| Crystal | Symmetry | System | Theory | Remark | Result |
|---|---|---|---|---|---|
| tetragonal Co2PtNiAl2 | P4mm | - | PBEsol+SOC | - | density of electronic states g(E) within roughly 0.2 eV on either side of the Fermi level 0.819 states/eV per atom; largest atomic spin magnetic moment 1.274 μ_B; maximum on-site orbital magnetic moment (absolute value) 0.087 μ_B |
| Cu6BiSbTe8 | Amm2 | - | GGA-PBEsol | - | ΔEf -0.03 eV per atom |
| tetragonal Mg4In3Ga | P4/mmm | - | r²SCAN | - | density of electronic states g(E) within roughly 0.2 eV on either side of the Fermi level 0.340 states/eV per atom |
| monoclinic ZnCd5Se3Te2S | Pm | - | GGA-PBEsol | doubtful: the gap is so narrow that the bands may be inverted | CBM effective mass 0.05 m0 |
| tetragonal Ti4MoCo3 | P4/mmm | - | r²SCAN+rVV10 | - | ΔEf -0.24 eV per atom |
| Y3Cu2 | Cmmm | (110) surface, 8.5 Å film | mBEEF | doubtful: it includes the strain energy of another functional's geometry | specific surface energy 1.17 J m-2 |
| orthorhombic Hf3SiO8 | Immm | - | GGA-PBEsol | - | ΔEf -3.33 eV per atom |
| rhombohedral CrSiTe3 | R-3 | atomically thin sheet, 1-layer slab | r²SCAN+D3(BJ) | - | net magnetic moment μ 0.60 Bohr magnetons per atom |
| cubic NbW | Fd-3m | (111) face, thickness t = 14.8 Å | r²SCAN | - | average nearest-neighbour interatomic distance 2.700 Å; film thickness t from the outermost nuclear positions 13.56 Å; minimum interatomic distance 2.607 Å |
| rhombohedral Na2TiTeO6 | R3 | - | HSE | - | calculated band-gap energy 4.46 eV |
| rhombohedral CoNi2Al4 | R-3m | Au incorporated on the Ni sublattice (Au_Ni), on 1 of 8 sublattice sites | vdW-DF-cx | - | density of electronic states g(E) within roughly 0.4 eV on either side of the Fermi level 0.307 states/eV per atom |
| Na3SbCo2O6 | C2/m | (010) surface, 4.5 Å film | r²SCAN+rVV10 | - | largest atomic spin magnetic moment 2.472 μ_B |
| Al2C | P63/mmc | (10-10) surface, 13.5 Å film | HSE | doubtful | calculated smallest valence-to-conduction band gap at the same k-point 0.692 eV |
| tetragonal Cu2MoTe4 | I-4 | neutral Cu vacancy (V_Cu), 35-atom supercell | HSE | - | calculated widest gap in the density of states around EF 0.703 eV; calculated occupied-unoccupied gap 0.000 eV |
| monoclinic Pt2Fe2NiSi2 | Cm | - | GGA-PBEsol | - | average volume per atom 12.4 Å³/atom |
| monoclinic Y6BiSe5 | C2/m | neutral B interstitial defect (B_i), 36-atom supercell | HSE | - | density of electronic states g(E) within roughly 0.4 eV on either side of the Fermi level 0.352 states/eV per atom |